First-principles data

| Compound | Symmetry | System | Functional | Calculated band gap [eV] | expt. |
|---|---|---|---|---|---|
| IrRhAl2 | P4/mmm, no. 123 | +2% biaxial strain in the (001) plane | LDA | 0.00 | - |
| Ta10Ge3Si3 | Fmm2 | +1.6% uniaxial strain along [100] | LDA | 0.00 | - |
| HfTaO4 | I-4m2, no. 119 | at 12 GPa | RPBE | 0.00 | - |
| Ge3Cl8 | P21/c, no. 14 | +1.6% uniaxial strain along [010] | rev-vdW-DF2 | 1.49 | - |
| Cd5HgZn2Se8 | P3m1 | +1% uniaxial strain along [0001] | PBE+D3(BJ) | 0.26 | - |
| GeSi5 | C2/m | +2% uniaxial strain along [010], other dimensions held | GLLB-SC | 0.84 | - |
| Ni4InGaAl2 | Pmmm | - | PBE | 0.00 | - |
| MnNiP2S6 | C2, no. 5 | -2.4% biaxial strain in the (001) plane | rev-vdW-DF2 | 0.18 | - |
| FePdNi2 | P4/mmm, no. 123 | - | LDA | 0.00 | - |
| HfP2S6 | Fdd2 | - | r2SCAN | 2.72 | - |
| BaPt2Se3 | P41212, no. 92 | - | PBE | 0.74 | - |
| 2H-AgGaO2 | P63/mmc | -3.6% biaxial strain in the (0001) plane | HSE06@PBE | 1.79 | unstrained AgGaO2 (β, cristobalite type): band gap 2.18 eV |
| rhombohedral KNbO3 | - | +2% uniaxial strain along [0001] | HSE06@PBE | 4.39 | - |
| ordered HgS0.5Se0.5 | P3m1, no. 156 | +1% uniaxial strain along [0001] | HSEsol | 0.00 | - |
| SnBrI | - | isolated sheet | HSE06@PBE | 2.87 | - |
| orthorhombic BaTiO3 | - | -2% biaxial strain in the (100) plane | r2SCAN | 2.47 | unstrained BaTiO3 (tetragonal perovskite): band gap 3.2 eV (approximate value) |